An O atom (bonded to 3 Ga; 3.97 Å from the defect) at an O vacancy (charge +2; the missing O was bonded to 3 Ga; nearest metals Ga at 1.8 Å, Ga at 2.1 Å, Ga at 2.3 Å, In at 2.8 Å and Ga at 3.3 Å) in a-InGaZnO (In:Ga:Zn = 1:4:1) was studied in DFT-r2SCAN (remark: such values missed their lab check; a learned potential made the glass; includes a lasting rearrangement of the glass), where its nuclear quadrupole coupling constant C_Q of ¹⁷O equals 5.31 MHz and its ηQ equals 0.32.
Within harmonic transition-state theory on rev-vdW-DF2, the reaction Si(CH3)(N(C(CH3)(NCH3))(CH3))* → SiN(C(CH3)(NCH3))(CH3)* + CH3* on Ru(0001) (remark: this method missed its lab check on barriers) is found to have a log10(kf/s⁻¹) at 200 °C of -0.6, a log10(kf/s⁻¹) at 300 °C of 1.8, a log10(kf/s⁻¹) at 400 °C of 3.4 and a log10(k_rev/s⁻¹) at 300 °C, per site at unit coverages of 4.0.
InCl2⁻ formation from gaseous InCl2(AsH3) by electron-induced dipolar dissociation with loss of AsH3⁺ was studied in ωB97M-V//ωB97X-D3(BJ) (remark: not checked against measurements), where its thermochemical threshold Eth(0 K) equals 6.75 eV.
Within transition-state theory on r2SCAN+rVV10, the reaction N-H* + Ru(tmm)(CO)3 → N-Ru(CO)3(tmm·H)* (Ru(tmm)(CO)3 = tricarbonyl(trimethylenemethane)ruthenium) on a-Si3N4 with 4.3 F/nm² and 4.3 NH/nm² (1.16 nm² cell, gas at 10 Pa) (remark: this method missed its lab check on sticking probabilities; its edge-sharing tetrahedra may be unusually reactive; one patch of a glass that a learned potential made; the saddle may be that of another motion; the slab has a lower form) is found to have a kB T² d ln k/dT for the reaction from the adsorbed state at 250 °C of 1.42 eV, a log10 of the pre-exponential factor for the reaction from the adsorbed state in s⁻¹ at 250 °C of 12.4, a log10 of the forward rate constant from the adsorbed state (s⁻¹) at 250 °C of -1.2, a log10 of the rate constant of the reverse reaction in s⁻¹ at 250 °C of 2.2 and a log10 of the site-normalized forward reaction rate in s⁻¹ at 250 °C, treating the reaction as irreversible of -8.7.